CrB2O4 (space group P21/c, No. 14); DFT-r2SCAN; enthalpy of formation: -2.34 eV/atom